ThRh₂Si₂ (No. 139) by r2SCAN → average volume per atom 17.1 A^3/atom
Lu₂PdO₄(311) (No. 64) by r2SCAN → E_surf 1.38 J/m2